First-principles data

formula, system, theory, remark, result
amorphous SiO2 with 4.1 OH per nm², "reaction C3H9Si* + H2O → C3H10OSi + H* at a full inhibitor layer of (dimethylamino)trimethylsilane (bound by SiMe3(NMe2) + H* → SiC3H9* + C2H7N; 2.8 per nm²), 1.45 nm² cell, gas at 10 Pa", transition-state theory on HSE06-D3(BJ)//r2SCAN+rVV10, r2SCAN+rVV10 missed its lab check on layers' densities and losses; one patch of a glass that a learned potential made; the loss may only thin the layer; the slab has a lower form, "log10 of the net rate per site in s⁻¹, ignoring competing reactions (150 °C) -15.0; log10 of the net rate per site in s⁻¹, ignoring competing reactions (250 °C) -12.0; log10 of the net rate per site in s⁻¹, ignoring competing reactions (350 °C) -10.0; log10 of the net rate per site in s⁻¹, ignoring competing reactions (450 °C) -8.5"
clean Mo(110), "reaction butanal → C4H7O* + H* (by C-H scission), 1.12 nm² periodic slab, gas held at 10 Pa", transition-state theory on r2SCAN+rVV10, this method missed its lab check on sticking probabilities; assumes that the H is carried off, "log10 of the net rate per site in s⁻¹, ignoring competing reactions (150 °C) 4.5; log10 of the net rate per site in s⁻¹, ignoring competing reactions (250 °C) 4.4; log10 of the net rate per site in s⁻¹, ignoring competing reactions (350 °C) 4.4; log10 of the net rate per site in s⁻¹, ignoring competing reactions (450 °C) 4.4"
amorphous Al2O3 with 7.2 OH per nm², "reaction O-H* + GeH4 → O-GeH3* + H2, 1.11 nm² cell, gas at 10 Pa", transition-state theory on ωB97M-V//r2SCAN+rVV10, r2SCAN+rVV10 missed its lab check on sticking probabilities; a higher saddle may lie on the way; a lower path may exist; includes a surface proton's move; one patch of a glass that a learned potential made; other bonds change too; the slab has a lower form, "log10 of the net rate per site in s⁻¹, ignoring competing reactions (150 °C) -16.6; log10 of the net rate per site in s⁻¹, ignoring competing reactions (250 °C) -13.4; log10 of the net rate per site in s⁻¹, ignoring competing reactions (350 °C) -11.1; log10 of the net rate per site in s⁻¹, ignoring competing reactions (450 °C) -9.5"
amorphous Si3N4 with 4.3 NH2 and 4.3 NH per nm², "reaction [C5H7O2]* + HfCp2Me2 → Me* + [C5H7O2]Hf(C5H5)2Me (HfCp2Me2 = bis(cyclopentadienyl)dimethylhafnium) at a full inhibitor layer of acetylacetone (enol) (bound by Hacac + NH2* → C5H7O2* + NH3; 3.4 per nm²), 1.16 nm² cell, gas at 10 Pa", transition-state theory on HSE06-D3(BJ)//r2SCAN+rVV10, "not checked against measurements; from a constrained structure, not a true saddle; its edge-sharing tetrahedra may be unusually reactive; one patch of a glass that a learned potential made; the final products' energy is unknown; the slab has a lower form; with estimated vibrations", "log10 of the net rate per site in s⁻¹, ignoring competing reactions (150 °C) -57.6; log10 of the net rate per site in s⁻¹, ignoring competing reactions (250 °C) -47.1; log10 of the net rate per site in s⁻¹, ignoring competing reactions (350 °C) -40.1"